Computed values

According to DFT-LDA, WTaSe₄ (space group P-6m2, No. 187) (remark: doubtful: it includes the strain energy of another functional's geometry) has a heat of formation of -0.7 eV/atom.
According to DFT (PBEsol), TiWCoAl3 (space group Amm2) has a heat of formation of -0.2 eV/atom.
According to DFT (PBEsol), ordered Mg₀.₂Hg₀.₂Zn₀.₆S (space group R3m, No. 160) has a heat of formation of -0.8 eV/atom.
At the DFT (PBE) level, Pb₃Si₃N₈ (space group P-6, No. 174) shows a heat of formation of 0.2 eV/atom.
According to MACE-MPA-0 (machine-learned potential), CuInSn2 (space group P-6m2) has a heat of formation of 0.0 eV/atom.
According to SevenNet-l3i5 (machine-learned potential), CsLaIrO₄ (space group I4mm, No. 107) has a heat of formation of -1.7 eV/atom.
According to DFT-LDA, MnNi₃B₂C₂ (space group P-6m2, No. 187) has a heat of formation of 0.2 eV/atom.
According to DFT (PBE), BaNiTl4 (space group Pmma) has a heat of formation of -0.1 eV/atom.
At the PET-MAD-S 1.6 (machine-learned potential) level, TiTa (space group Pmmn) shows a heat of formation of 0.1 eV/atom.
At the DFT (PBEsol) level, Cd₅HgSe₅Te (space group P3m1, No. 156) shows a heat of formation of -0.5 eV/atom.
At the PW91 level, ordered Ba₀.₅Ca₀.₅SnO₃ (space group P4/mmm, No. 123) (remark: doubtful: it includes the strain energy of another functional's geometry) shows a heat of formation of -2.2 eV/atom.
According to DFT-LDA, SiH4 (space group Cmcm) has a heat of formation of 0.3 eV/atom.
At the SCAN level, Mg₂PbP₂ (space group P-4m2, No. 115) (remark: doubtful: it includes the strain energy of another functional's geometry) shows a heat of formation of -0.3 eV/atom.
According to RPBE, H₂SiMoO₆ (space group R-3, No. 148) (remark: doubtful: it includes the strain energy of another functional's geometry) has a heat of formation of -1.3 eV/atom.
At the PBE+U level, La2FeO4 (space group Cmce) shows a heat of formation of -3.1 eV/atom.
At the vdW-DF-cx level, Li₄GeO₄ (space group Cmcm, No. 63) (remark: doubtful: it includes the strain energy of another functional's geometry) shows a heat of formation of -2.1 eV/atom.
According to DFT (PBE), IrPtSi₂ (space group Pmm2, No. 25) has a heat of formation of -0.6 eV/atom.
According to DFT (PBE), T′-La2PdO4 (space group I4/mmm) (remark: doubtful: it includes the strain energy of another functional's geometry) has a heat of formation of -2.6 eV/atom.
At the PET-MAD-S 1.6 (machine-learned potential) level, Rb₂WTlF₆ (space group Fm-3m, No. 225) shows a heat of formation of -2.3 eV/atom.
At the r2SCAN meta-GGA level, GeSn₄C (space group Imm2, No. 44) (remark: doubtful: it includes the strain energy of another functional's geometry) shows a heat of formation of 0.6 eV/atom.
According to SevenNet-0+D3(BJ) (machine-learned potential), ordered Hf₀.₂₅Zr₀.₂₅Ti₀.₅O₂ (space group I-4m2, No. 119) has a heat of formation of -3.2 eV/atom.
At the revPBE level, cubic ZnIn2S4 (space group Fd-3m) (remark: doubtful: it includes the strain energy of another functional's geometry) shows a heat of formation of -0.6 eV/atom.
According to DFT-LDA, TaMo₂ReS₈ (space group P2/m, No. 10) (remark: doubtful: it includes the strain energy of another functional's geometry) has a heat of formation of -0.8 eV/atom.
At the SCAN level, ordered Sc₀.₅In₀.₅N (space group P3m1, No. 156) (remark: doubtful: it includes the strain energy of another functional's geometry) shows a heat of formation of -1.0 eV/atom.
At the AM05 level, MnFePd₆ (space group Fm-3m, No. 225) (remark: doubtful: it includes the strain energy of another functional's geometry) shows a heat of formation of -0.1 eV/atom.
At the DFT (PBE) level, MgAl (space group R-3m, No. 166) shows a heat of formation of 0.0 eV/atom.
According to DFT (PBEsol), Ti₃Nb₂WN₆ (space group Cmmm, No. 65) has a heat of formation of -1.4 eV/atom.
According to PET-OMat-S+D3(BJ) (machine-learned potential), HgCd3S3Se (space group P3m1) has a heat of formation of -0.5 eV/atom.
At the DFT (PBE) level, Ge₂ZrSiO₆ (space group Pmm2, No. 25) (remark: doubtful: it includes the strain energy of another functional's geometry) shows a heat of formation of -2.0 eV/atom.
At the rSCAN level, RhCo (space group Pm-3m, No. 221) (remark: doubtful: it includes the strain energy of another functional's geometry) shows a heat of formation of 0.0 eV/atom.
According to DFT (PBEsol), GePb₇C₇Sn (space group P3m1, No. 156) has a heat of formation of 1.3 eV/atom.
At the SevenNet-0 (machine-learned potential) level, MgZnO2 (space group Pm) shows a heat of formation of -2.0 eV/atom.